## amorphous Al2O3 with 7.2 F per nm², reaction Al(CO)* + CO(g) → Al(CO)2* at a top Al atom (originally bonded to 2 O and 2 F), 1.11 nm² cell
RPBE//r2SCAN+rVV10 results
remark: not checked against measurements; a state may be metastable; one patch of a glass that a learned potential made; the surface is metastable, as it has a lower form
reaction energy of ligand uptake: 1.17 eV